DFT results

With DFT (PBEsol), we obtain for AuBi2Te (R-3m) (remark: doubtful: it relaxed to a cell whose proportions differ from the given one's by over 8%) a Debye temperature from elastic constants of 127.9 K.

With DFT (PBEsol), we obtain for LuAu3 (Pmmn) a Debye temperature from elastic constants of 193.0 K.

Calculations on Co2PtAl3 (P2/m) with DFT (PBEsol) yield a Debye temperature from elastic constants of 480.4 K.

Calculations on LaFeAl4 (Pmma) with DFT (PBEsol) yield a Debye temperature from elastic constants of 449.9 K.

With r2SCAN meta-GGA, we obtain for Zr4Ta2Si5 (C2/m) a Debye temperature from elastic constants of 333.6 K.

Calculations on InAlBSb3 (Imm2) with DFT (PBEsol) yield a Debye temperature from elastic constants of 254.1 K.

With WC, we obtain for Li4Sr2AsPH2 (Amm2) a Debye temperature from elastic constants of 409.2 K.

Calculations on Ta5VSi2 (P-4m2) with r2SCAN meta-GGA yield a Debye temperature from elastic constants of 318.9 K.

Calculations on La12PdAuIn4 (P-62m) with HISS yield a Debye temperature from elastic constants of 161.0 K.

Calculations on Y2RhSn (P2_1/m) with DFT (PBEsol) yield a Debye temperature from elastic constants of 238.2 K.

With EAM (force field), we obtain for TaTi5Fe2 (P-4m2) a Debye temperature from elastic constants of 335.1 K.

Calculations on Cs3Rb2CuBiSb (R3m) with BLYP yield a Debye temperature from elastic constants of 102.4 K.